| crystal | system | method | density of states N(E) averaged over approximately E_F ± 0.2 eV [states/eV per atom] | spin polarisation in the vicinity of the Fermi level [%] | maximum atom-resolved spin moment [μB] |
|---|---|---|---|---|---|
| L12 Pt3Mn(111) surface | 6.7 Å thick film | PBEsol | 1.115 | 1.66 | 3.939 |